Calculated properties

1. Hg5S3Se2 (space group Cm): PET-OMat-S (machine-learned potential) bulk modulus K 45 GPa
2. Mg3Cd3S5Se (space group P3m1): PET-OMat-S (machine-learned potential) bulk modulus K 52 GPa
3. In4P2AsSb (space group R3m): DFT (PBE) bulk modulus K 49 GPa
4. wurtzite BN: PET-OMat-S (machine-learned potential) bulk modulus K 360 GPa; vs experiment: bulk modulus 375 GPa (wurtzite)
5. B2NP (space group R3m): optB88-vdW bulk modulus K 211 GPa
6. Ti4Cr4CN7 (space group Amm2): MACE-MPA-0 (machine-learned potential) bulk modulus K 177 GPa
7. In4PSb3 (space group Pmm2): r2SCAN meta-GGA bulk modulus K 48 GPa
8. SnGeS2 (space group Cm): MACE-MPA-0 (machine-learned potential) bulk modulus K 35 GPa
9. YBaCuRuO5 (space group P4mm): MACE-MPA-0 (machine-learned potential) bulk modulus K 110 GPa
10. Ta (space group Im-3m), pressurized to 2 GPa: EAM (force field) bulk modulus K 201 GPa; vs experiment: Ta (Im-3m): bulk modulus 194 GPa (isothermal, pressure derivative fixed from ultrasonics, diamond anvil cell XRD)
11. Ti3WSi4 (space group Pm): PET-OMAD-S (machine-learned potential) bulk modulus K 165 GPa
12. Ag2CuAl (space group P3m1): MACE-MPA-0 (machine-learned potential) bulk modulus K 90 GPa